With ωB97X-D3(BJ), we obtain for the product complex of the gas-phase ligand exchange RuHF4 + BH3 → RuH2F3 + BH2F (quartet) a S − S(separated reactants) at 298 K and 1 bar of -145.4 J/(mol K), an internuclear distance R(F–B) of the additional bond between the two reactant fragments of 1.54 Å, a Mayer bond index of the additional F–B bond joining the two reactants of 0.64, a sum of Hirshfeld atomic charges Σq over the fragment from reactant 1 of 0.06 e and a net spin population on the first reactant fragment of 2.74.
Calculations on a single Mg adatom on bare GaAs(110) with transition-state theory on PBEsol with r²SCAN+rVV10's prefactor (remark: the same calculation in r2SCAN+rVV10 missed its lab check on barriers; the prefactor is assumed, and may be tenfold off) yield a rate constant k_hop(25 °C) per path, easiest direction of 26 s⁻¹, a rate constant k_hop(100 °C) per path, easiest direction of 4900 s⁻¹, a rate constant k_hop(250 °C) per path, easiest direction of 1.9e+06 s⁻¹ and a rate constant k_hop(400 °C) per path, easiest direction of 5.1e+07 s⁻¹.
With HSE06 ΔSCF, we obtain for an O atom (bonded to 1 Al at 1.77 Å, 1 Ga at 1.88 Å and 1 Zn at 1.99 Å; bonded to the added Al; 1.5 Å into the amorphous InGa3Zn2O8 from the interface) at Al on Ga's site (charge 0; 2.1 Å into the amorphous InGa3Zn2O8 from the interface) in a stack of amorphous Al2O3 on amorphous InGa3Zn2O8 (remark: atoms' shifts narrowly missed their lab check; one small model of the interface) an O 1s BE shift (reference: mean peak position inside the amorphous InGa3Zn2O8, defect absent) of -0.40 eV.
With ωB97M-V/C-PCM//B3LYP-D4, we obtain for the aqueous Si(OH)3-OSiH3 + H3PO4 reaction (Si–O cleavage, SiO2 cluster model) (associative path, 1 extra explicit water, 1 M etchant) (remark: this method missed its lab check) a ΔGPC relative to isolated reactants (T = 25 °C) of 34.5 kJ/mol.
Calculations on InAlP2 (P-4m2) with C on 6.25% of the P sites (1.4×10²¹ cm⁻³) (ordered alloy, periodic array of neutral dopants, at the undoped r2SCAN lattice) with r2SCAN (remark: not checked against measurements) yield a spin-orbit-induced change in the band-filling energy Ev − EF of the undoped host at equivalent rigid-band hole doping of 0.026 eV.
With HSE06-D3(BJ)//r²SCAN+rVV10 with a CCSD(T) cluster correction, we obtain for the reaction O-GaMe2* + AcOH → O-GaMe(OAc)* + CH4 (co-reactant's ligand exchange; following O-H* + GaMe3 → O-GaMe2* + CH4; the grafted Ga is bonded to one O and one OH of the surface) on α-cristobalite SiO2(101) with a single-silanol density of 4.9 nm⁻² (in-plane supercell area of 1.63 nm²) (remark: not checked against measurements; includes a rearrangement of the surface) a pre-reaction adsorption energy (negative = energetically favorable) of -0.96 eV.
Calculations on Cl_i in a-InGaZnO4 (at a site where it rests at charge -1 as a chloride ion, with Cl bonded to Zn at 2.63 Å, In at 2.69 Å, Zn at 2.81 Å, In at 2.96 Å, Fermi level at the conduction band minimum, against ½Cl2) with HSE06 (relaxed in HSE06) (remark: a learned potential made the glass; not checked against measurements; one site in one model) yield an E^f (q = -1) of -0.82 eV.
Calculations on the product complex of the gas-phase abstraction Ru(C6H6)(chd) + F → Ru(cyclo[CH2CHCHCHCHCH])(C6H6) + HF (doublet; chd: 1,3-cyclohexadiene) with PW6B95-D3(BJ)//ωB97X-D3(BJ) (remark: not checked against measurements) yield a relative enthalpy at 298 K (vs. separated reactants) of -241.3 kJ/mol.
Calculations on the reaction Ti(NH3)CpCl2* → Ti(NH3)CpCl* + Cl* on N/Ti-terminated TiN(100) with harmonic transition-state theory on rev-vdW-DF2 (remark: this method missed its lab check on barriers; a lower minimum than the products' lies just after the saddle) yield a log10(k_rev/s⁻¹) at 300 °C, per site at unit coverages of 9.8.
Calculations on BCl3 adsorption on AlN(0001) covered by OH on 0.75 and H2O on 0.25 of the top Al atoms (undissociated, 1.00 molecules/nm²) with ωB97M-V//r²SCAN+rVV10 (remark: not checked against measurements; the slab has an unscreened polarization field; the surface is metastable, as it has a lower form; a bond of the surface opens) yield an E_slab+ads − E_slab − E_ads,free of -1.78 eV.
Calculations on a beryllium atom occupying a boron lattice site complexed with a nitrogen vacancy in c-BN (charge +1, spin 1/2, about C3v symmetry, nucleus: B with 4 N at 1.55 to 1.60 Å, 2.4 Å from the atom with the most spin, mean of 6 alike) with HSE06 (remark: in a test radical the isotropic part was over 25% off the all-electron value) yield a smallest-magnitude ¹¹B A-tensor principal component of 4.01 MHz, a middle ¹¹B hyperfine tensor eigenvalue (ordered by magnitude) of 4.20 MHz, a ¹¹B hyperfine tensor eigenvalue of largest magnitude of 6.71 MHz and a core-polarization contribution to the ¹¹B isotropic hyperfine coupling constant of -0.54 MHz.
Calculations on B on Si's site next to Mg on Si's site in 4H-SiC (space group P63mc) (4H polytype, charge -1, spin 1, on the quasi-cubic site of Si and the quasi-cubic site of Si, about C1 symmetry, nucleus: C with 3 Si at 1.83 Å and 1 Mg at 2.09 Å, 3.6 Å from the atom with the most spin) with PBEsol on HSE06 geometries (remark: the ground state is unsure) yield an isotropic ¹³C hyperfine coupling constant of 4.00 MHz, an anisotropic ¹³C HFC A_aniso (A∥ = A_iso + 2A_aniso) of 5.27 MHz and an integrated spin magnetization in the atom's Voronoi volume of 0.114 electrons.